Calculated properties

[r²SCAN+D4] BSiPN4 (space group R3), +4.5% biaxial strain in the (10-10) plane: energy difference ΔE with respect to the unstrained lattice = 68.11 meV atom⁻¹, ⟨σ∥⟩ (tension positive) = 19.68 GPa
[AK13] SnCaC4N4S4 (space group C2) (remark: doubtful): orientationally averaged effective hole mass (harmonic average) = 1.934 m_e
[GGA-PBEsol] Ba4Sr2Se3Te3 (space group P-1): theoretical band gap = 1.53 eV
[HSE] LiNbO3-type ZnSnO3 (space group R3c) (remark: doubtful: it includes the strain energy of another functional's geometry): formation energy from the elements = -1.58 eV per atom
[DFT-LDA] GaYSc2N4 (space group R3m): average ε∞ = 10.75, long-wavelength index of refraction (isotropic average) = 3.279
[SevenNet-l3i5 (machine-learned potential)] Ag2Au2CaBa (space group P-3m1), at 8 GPa: lowest zone-center optical phonon frequency (negative if imaginary) = 46.39 cm⁻¹
[WC] NiSr2Si3 (space group Pmm2): V/N = 21.8 Å³/atom
[PET-MAD-S 1.6 (machine-learned potential)] BiCdMgLi2Sb (space group Pmm2): GH = 24.77 GPa, E_Hill = 61.03 GPa, VRH Poisson's ratio = 0.232, longitudinal wave velocity of the polycrystalline aggregate = 3.682 km s⁻¹, polycrystalline transverse sound velocity = 2.176 km s⁻¹, ΘD (elastic) = 243.9 K
[CHGNet 0.3.0+D3(BJ) (machine-learned potential)] As2SSe2 (space group R-3m), +3% biaxial (0001) strain at constant perpendicular cell length: lowest zone-center optical phonon frequency (negative if imaginary) = -129.8 cm⁻¹
[HSE] BiGaZn2O6 (space group R3) (remark: doubtful): orientationally averaged effective hole mass (harmonic average) = 2.719 m_e
[r²SCAN+D3(BJ)] ZnN6 (space group P2_1/c), under uniaxial strain of +1.5% in the [010] direction: theoretical Eg (direct) = 4.257 eV
[rVV10] SnGe7As8Se8 (space group P2): V/N = 27.1 Å³/atom